Simulation summary

* Mo2S2SeTe, ultrathin sheet: HSE12s absorptance of the freestanding film at 589 nm 4.646 %, absorptance of the freestanding film at 193 nm 15.60 %